DFT results

At the B2GP-PLYP-D3(BJ)//ωB97X-D3(BJ) level, gaseous Zn(OMe)2 (name: dimethoxozinc) (remark: not checked against measurements) shows a vertical IP of 9.96 eV, an adiabatic ionisation potential (AIP) of 9.55 eV, an EA (adiabatic) of 0.37 eV and a VDE of the anion of 1.62 eV.

At the HSE06 on r²SCAN geometries level, a Zn atom (neighbours O at 1.90, 1.91 and 2.12 Å; H at 1.63 Å; nearest metal Ga at 3.00 Å; 1.63 Å from the defect) at an O vacancy holding two H (charge 0; as two H on metals; the missing O was bonded to 2 Ga and 1 Zn; nearest metals Ga at 1.7 Å, Ga at 1.9 Å, Zn at 2.0 Å, Zn at 3.8 Å and In at 3.9 Å) in amorphous InGaZnO4 (remark: such values missed their lab check; a learned potential made the glass) shows a QCC C_Q for Zn-67 of 31.8 MHz and an asymmetry parameter of the nuclear quadrupole interaction of 0.62.

At the HSE level, a platinum–zinc defect pair (Pt_Si–Zn_Si) in Si (M_tot = 0 μ_B at q = 0, M_tot = 1 μ_B at q = -1) shows a (−1/0) acceptor level above the valence band of 0.93 eV and a (−1/0) acceptor level below the conduction band of 0.21 eV.

At the PBE0-D3(BJ)/SMD//B3LYP-D4 with no outer waters level, the equilibrium in water between reactants [Au(H2O)2]⁺ + C3H4N2 and products [Au(C3H4N2)(H2O)]⁺ + H2O (ligand, in any protonation state: imidazole) (remark: the same calculation in ωB97M-V/SMD missed its lab check; the method's mean absolute error on like measurements is 8.8 log units) shows a log10 K_assoc at T = 25 °C of 14.9.

According to scalar-relativistic r²SCAN, the N–Ir pair (neutral atoms, isolated) (lowest electronic state found, relative to the separated-atom limit) (remark: not checked against measurements) has an E_int at R = 0.5 Å of 811.4 eV, an E_int at R = 0.6 Å of 445.0 eV and an E_int at R = 0.7 Å of 245.0 eV.

At the harmonic transition-state theory on r²SCAN+rVV10//rev-vdW-DF2 level, the surface reaction CH2CHCH2(ads) → CH2CHCH(ads) + H(ads) on Co/Si-terminated CoSi(100) with 13.7 Si adatoms per nm² (surface cell area 1.17 nm²) (remark: the same calculation in rev-vdW-DF2 missed its lab check on clean surfaces' barriers; the surface itself rearranges; the layer rearranges into a higher form than its reference, and a lower one may exist; the barrier may be far too high, as the path may not begin at the reactant's lowest pose; the slab's lower magnetic state isn't used) shows a decadic logarithm of the forward rate coefficient in s⁻¹ at 200 °C of -7.7, a decadic logarithm of the forward rate coefficient in s⁻¹ at 300 °C of -3.9 and a decadic logarithm of the forward rate coefficient in s⁻¹ at 400 °C of -1.2.

According to r²SCAN+rVV10, the reaction [CO2]H* + RuO4 → [CO2]ORuO2(OH)* at a full inhibitor layer of HCOOH (bound by HCOOH + OH* → CHO2* + H2O; 4.1 per nm²) on non-crystalline SiO2 with 4.1 surface OH groups per square nanometer (1.45 nm² supercell) (remark: not checked against measurements; one patch of a glass that a learned potential made; the slab has a lower form) has a final-state energy with products adsorbed, relative to reactants at infinite separation of -2.48 eV.

At the rev-vdW-DF2 level, the band of the antisymmetric Hf-O stretch of O bonded to three Hf (mixed with the antisymmetric Hf-O stretch of O bonded to two Hf; skeletal bend at Hf bonded to seven O; one mode per cell) at the reacting site before the step (O)2HfCl2* + H2O → (O)2HfCl(OH)* + HCl (earlier: HfCl4 binds at O-H and loses Cl as HCl, then the grafted group loses Cl as HCl to another O-H) on hydroxylated m-HfO2(-111) with 2.3 terminal and 2.3 bridging OH groups per nm² (cell area 1.3 nm²) shows a d_avg of the bonds involved in the stretching mode of 2.054 Å.